DFT results

r²SCAN+rVV10 predicts that a-Ge0.32Te0.35S0.33 (remark: a learned potential made the glass) has an isochoric specific heat capacity from harmonic phonons at 500 K of 0.309 J/g·K and an isochoric specific heat capacity from harmonic phonons at 600 K of 0.312 J/g·K. r²SCAN+rVV10 gives a-Zn0.69Ga0.19Sn0.12O1.22 (remark: a learned potential made the glass) an isochoric specific heat capacity from harmonic phonons at 100 K of 0.219 J/g·K, an isochoric specific heat capacity from harmonic phonons at 150 K of 0.312 J/g·K, an isochoric specific heat capacity from harmonic phonons at 200 K of 0.383 J/g·K, an isochoric specific heat capacity from harmonic phonons at 250 K of 0.435 J/g·K, an isochoric specific heat capacity from harmonic phonons at 300 K of 0.472 J/g·K and an isochoric specific heat capacity from harmonic phonons at 400 K of 0.519 J/g·K. r²SCAN+rVV10 gives a-Al0.64Si0.29Mg0.07O1.61 (remark: a learned potential made the glass) a dens. of 2.894 g cm⁻³, an elastic modulus (E) of 114.924 GPa, a mean cationic coordination number ⟨CN⟩ of 4.389, a mean bond distance of 1.776 Å and an energy of formation ΔEf of -3.101 eV atom⁻¹. r²SCAN+rVV10 predicts that a-Ga0.17Ge0.06Sb0.27Te0.5 (remark: a learned potential made the glass; its conductivities tend to be high) has a minimum thermal conductivity κ_min at 300 K from the Cahill model of 0.28 W/mK, a Cahill minimum lattice thermal conductivity κ_min at high temperature of 0.28 W/mK, a longitudinal wave velocity of 2.48 km/s and a shear wave velocity of 1.36 km/s. r²SCAN+rVV10 predicts that amorphous boron-nitrogen-hydrogen (49 at.% B, 21 at.% N and 30 at.% H, mass density 2.651 g cm⁻³) (remark: a learned potential made the glass; the glass is under strong stress) has an electronic contribution to the dielectric constant of 7.69 and a static dielectric constant of 12.1. r²SCAN+rVV10 predicts that a-Na2O–K2O–BaO–P2O5 (14.7 mol% Na2O, 16.2 mol% K2O, 18.4 mol% BaO, 50.7 mol% P2O5) (remark: a learned potential made the glass) has an electronic contribution to the dielectric constant of 2.35 and a static dielectric constant of 6.90. r²SCAN+rVV10 gives a-Ti0.84Si0.09Nb0.07O2.04 (remark: a learned potential made the glass; this method failed its lab check; its conductivities tend to be low) an Allen-Feldman thermal conductivity at 300 K of 1.15 W/mK and a thermal diffusivity D at T = 300 K of 0.448 mm²/s. r²SCAN+rVV10 gives a-Al0.8Mg0.15Si0.05O1.45 (remark: a learned potential made the glass) a minimum thermal conductivity κ_min at 300 K from the Cahill model of 1.4 W/mK, a Cahill minimum lattice thermal conductivity κ_min at high temperature of 1.8 W/mK, a longitudinal wave velocity of 7.68 km/s and a shear wave velocity of 4.31 km/s. a learned potential gives amorphous silicon aluminum oxynitride (Al/(Si+Al) = 0.49, N/(N+O) = 0.34) a dens. of 2.799 g cm⁻³, an atomic number density of 83.412 atoms/nm³ and a mean cationic coordination number of 4.144. r²SCAN+rVV10 predicts that amorphous silicon magnesium oxynitride (Mg/(Si+Mg) = 0.21, N/(N+O) = 0.16) (remark: a learned potential made the glass) has a mass density ρm of 2.58 g cm⁻³. r2SCAN predicts that amorphous Ni0.83B0.17 alloy (remark: a learned potential made the glass) has a mass density ρm of 8.56 g cm⁻³. r²SCAN+rVV10 predicts that a-Ge0.49S0.51 (remark: a learned potential made the glass) has an isochoric specific heat capacity from harmonic phonons at 500 K of 0.464 J/g·K and an isochoric specific heat capacity from harmonic phonons at 600 K of 0.469 J/g·K. r²SCAN+rVV10 gives amorphous In15Se66S19 (remark: a learned potential made the glass) a mass density ρm of 4.37 g cm⁻³. r²SCAN+rVV10 gives amorphous silicon boron oxynitride (B/(Si+B) = 0.22, N/(N+O) = 0.36) (remark: a learned potential made the glass) a longitudinal wave velocity of 7.31 km/s and a shear wave velocity of 4.28 km/s. r2SCAN gives a-Fe0.57Si0.11B0.32 (remark: a learned potential made the glass) an isochoric specific heat capacity from harmonic phonons at 100 K of 0.232 J/g·K, an isochoric specific heat capacity from harmonic phonons at 150 K of 0.351 J/g·K, an isochoric specific heat capacity from harmonic phonons at 200 K of 0.432 J/g·K, an isochoric specific heat capacity from harmonic phonons at 250 K of 0.487 J/g·K, an isochoric specific heat capacity from harmonic phonons at 300 K of 0.525 J/g·K and an isochoric specific heat capacity from harmonic phonons at 400 K of 0.572 J/g·K. r²SCAN+rVV10 gives a-Ge0.23Se0.46S0.31 (remark: a learned potential made the glass; this method failed its lab check; its conductivities tend to be low) a 100 K thermal conductivity by the Allen-Feldman (AF) method of 0.122 W/mK, a 150 K thermal conductivity by the Allen-Feldman (AF) method of 0.130 W/mK, a 200 K thermal conductivity by the Allen-Feldman (AF) method of 0.134 W/mK, a 250 K thermal conductivity by the Allen-Feldman (AF) method of 0.136 W/mK, a 400 K thermal conductivity by the Allen-Feldman (AF) method of 0.139 W/mK and a 500 K thermal conductivity by the Allen-Feldman (AF) method of 0.140 W/mK.